Simulation summary

ordered Ga0.75Al0.25P (space group No. 215), C_i, chemically ordered alloy by r2SCAN meta-GGA → closest carbon–phosphorus distance, charge state +2 1.75 Å, closest carbon–phosphorus distance, charge state +1 1.77 Å, closest carbon–phosphorus distance, charge state 0 1.70 Å, closest carbon–phosphorus distance, charge state -1 1.75 Å